bare W(110), MoOF4 adsorbed on a full inhibitor layer of butanethiol (bound by BuSH → C4H9S* + ½ H2; 6.1 per nm²), 1.48 nm² cell / transition-state theory on r2SCAN+rVV10 (remark: not checked against measurements; the adsorbed precursor is ionized, so this holds only at about one per cell; with estimated vibrations) / Arrhenius activation energy of molecular desorption (400 °C): 1.13 eV / log10 of the prefactor of molecular desorption in s⁻¹ (400 °C): 15.9 / log10 of the rate constant of molecular desorption in s⁻¹ (250 °C): 5.0 / log10 of the rate constant of molecular desorption in s⁻¹ (400 °C): 7.4 / log10 of the rate constant of molecular desorption in s⁻¹ (550 °C): 9.0
copper native-oxide model Cu$_2$O(100) (5.6 bridging OH nm⁻²) with the O-WF$_5$* formed by O-H* + WF$_6$ → O-WF$_5$* + HF, H2 adsorbed, 1.43 nm² of surface per supercell / transition-state theory on optB88-vdW//r2SCAN+rVV10 (remark: not checked against measurements) / Arrhenius activation energy of molecular desorption (250 °C): 0.00 eV / log10 of the rate constant of molecular desorption in s⁻¹ (150 °C): 12.9 / log10 of the rate constant of molecular desorption in s⁻¹ (250 °C): 12.9 / log10 of the rate constant of molecular desorption in s⁻¹ (350 °C): 12.9 / log10 of the rate constant of molecular desorption in s⁻¹ (450 °C): 12.9